Computed values

formula & symmetry & case & theory & remark & result \\
\hline
Sc0.5Hf0.5CoGe & Pnma & configurationally random alloy & r²SCAN & - & energy of mixing 3.7 meV/atom; interaction parameter Ω 0.044 eV per shared site; net spin moment ms 0.20 μB per atom; ρ_calc 8.86 g/cc; volume expansion relative to Vegard's rule -0.4 % \\
(010)-oriented Sr2Bi3 surface & Pnna & terminated by SrBi over Bi & r2SCAN+rVV10 & - & work function φ 3.4 eV \\
IrSbTe & P213 & Ir vacancy & HSE & - & (1−/0) thermodynamic transition level above the valence band edge 0.67 eV; (1−/0) thermodynamic transition level below the conduction band edge 0.59 eV; (2−/1−) thermodynamic transition level above the valence band edge 0.70 eV; (2−/1−) thermodynamic transition level below the conduction band edge 0.56 eV; (3−/2−) thermodynamic transition level above the valence band edge 0.92 eV; (3−/2−) thermodynamic transition level below the conduction band edge 0.34 eV \\
monoclinic hafnium oxide & - & complex formed by Ca on the Hf site and H in an interstitial position (Ca(Hf)–H(i)) & HSE & the host may rearrange around Ca_Hf–H_i(+2); the host may rearrange around Ca_Hf(0) & pair binding energy (Ca(Hf)^{0} + H(i)^{1+} + h⁺ → (Ca(Hf)-H(i))^{2+}, positive if bound) 0.37 eV \\